First-principles data

formula & space group & functional & unscreened plasma energy ħω_pl [eV] & root mean square electron velocity on the Fermi surface [×10⁶ m/s] & N_↑(E$_{F}$) + N_↓(E$_{F}$) [per eV per atom] & Eliashberg coupling constant λ & transport EPC parameter & phonon energy ħω where cumulative λ$_{tr}$(ω) reaches λ$_{tr}$/2 [meV] \\
\hline
LaMg$_{7}$Zn$_{5}$ & Imm2 & r2SCAN & 4.5 & 0.75 & 0.27 & 0.25 & 0.25 & 13 \\